First-principles data

We ran rev-vdW-DF2 on an ordered monolayer of the phosphonic acid C6H7O3P (R-PO(OH)2 → RPO3H* + ½ H2, R = phenyl) on bare (111)-oriented rhodium surface (3.22 molecules per nm², 1 per cell) (remark: this kind of calculation missed its lab check; such changes were mostly too negative) and found that its ΔΦ is -1.63 eV.
We ran rev-vdW-DF2 on an ordered monolayer of the amine C6H7N (R-NH2 → RNH2*, R = phenyl) on pristine (110) surface of rutile TiO₂ (3.49 molecules per nm², 2 per cell) (remark: this kind of calculation missed its lab check; sensitive to the slab's thickness; such changes were mostly too negative) and found that its work function shift relative to the uncoated surface, from the vacuum potential step in the absence of band bending is -1.84 eV.
We ran rev-vdW-DF2 on an ordered monolayer of the phosphonic acid C18H39O3P (R-PO(OH)2 → RPO3H* + ½ H2, R = octadecyl) on bare (111)-oriented palladium surface (4.36 molecules per nm², 2 per cell) (remark: this kind of calculation missed its lab check; r2SCAN+rVV10's magnetism here may be an artefact; such changes were mostly too negative; without spin, though the layer may be magnetic) and found that its ΔΦ is -1.56 eV.
When an ordered monolayer of the phosphonic acid C10H6F17O3P (R-PO(OH)2 → RPO3* + H2, R = 1H,1H,2H,2H-perfluorodecyl) on bare Pt(111) (2.5 molecules per nm², 1 per cell) is calculated with rev-vdW-DF2 (remark: this kind of calculation missed its lab check; such changes were mostly too negative), the ΔΦ is 0.39 eV.
We ran BEEF-vdW on rev-vdW-DF2 geometries on an ordered monolayer of the thiol C7H8S (R-SH → RS* + ½ H2, R = benzyl) on bare NiAl(110) (4.33 molecules per nm², 2 per cell) (remark: this kind of calculation missed its lab check; such changes were mostly too negative) and found that its ΔΦ is -1.28 eV.
When an ordered monolayer of the alkene C9H10 (Si-H* + R-CH=CH2 → Si-CH2CH2R*, R = benzyl) on Si(111) surface whose outermost atoms are each bonded to one terminal H (5.21 molecules per nm², 2 per cell) is calculated with optB88-vdW on rev-vdW-DF2 geometries (remark: this kind of calculation missed its lab check; such changes were mostly too negative), the work function shift relative to the uncoated surface, from the vacuum potential step in the absence of band bending is -0.76 eV.
We ran BEEF-vdW on rev-vdW-DF2 geometries on an ordered monolayer of the thiol C4H10S (R-SH → RS* + ½ H2, R = butyl) on bare (100)-oriented TiC surface (4.29 molecules per nm², 2 per cell) (remark: this kind of calculation missed its lab check; such changes were mostly too negative) and found that its ΔΦ is -1.88 eV.
We ran r2SCAN+rVV10 on rev-vdW-DF2 geometries on an ordered monolayer of the carboxylic acid C5H10O2 (R-COOH → RCOO* + H*, R = butyl, H* on a surface anion) on bare hexagonal La2O3(0001) (2.99 molecules per nm², 2 per cell) (remark: this kind of calculation missed its lab check; such changes were mostly too negative; includes a rearrangement of the surface) and found that its work function shift relative to the uncoated surface, from the vacuum potential step in the absence of band bending is -0.87 eV.
We ran BEEF-vdW on rev-vdW-DF2 geometries on an ordered monolayer of the aminosilane C10H17NSi (O-H* + R-SiMe2(NMe2) → O-SiMe2R* + HNMe2, R = phenyl) on hydroxylated rutile SnO2(110), with 4.7 terminal OH and 4.7 bridging OH per nm² (2.33 molecules per nm², 1 per cell) (remark: this kind of calculation missed its lab check; sensitive to the slab's thickness; such changes were mostly too negative) and found that its work function shift relative to the uncoated surface, from the vacuum potential step in the absence of band bending is -0.30 eV.
When an ordered monolayer of the carboxylic acid C7H6O2 (R-COOH → RCOO* + ½ H2, R = phenyl) on uncovered β-Mo₂N (001) surface (3.69 molecules per nm², 2 per cell) is calculated with optB88-vdW on rev-vdW-DF2 geometries (remark: this kind of calculation missed its lab check; r2SCAN+rVV10's magnetism here may be an artefact; such changes were mostly too negative; noisy by about 0.05 eV), the ΔΦ is -0.98 eV.
We ran r2SCAN+rVV10 on rev-vdW-DF2 geometries on an ordered monolayer of the thiol C8H18S (R-SH → RS* + H*, R = octyl, H* on a surface anion) on bare tetragonal SrTiO3(001), SrO-ended (4.95 molecules per nm², 3 per cell) (remark: this kind of calculation missed its lab check; such changes were mostly too negative; protons moved, so the layer isn't quite the equation's product) and found that its work function shift relative to the uncoated surface, from the vacuum potential step in the absence of band bending is 2.05 eV.
When an ordered monolayer of the sulfonic acid C6H6O3S (R-SO3H → RSO3* + ½ H2, R = phenyl) on bare (0001)-oriented cobalt surface (3.81 molecules per nm², 2 per cell) is calculated with optB88-vdW on rev-vdW-DF2 geometries (remark: this kind of calculation missed its lab check; such changes were mostly too negative; noisy by about 0.05 eV), the ΔΦ is -2.59 eV.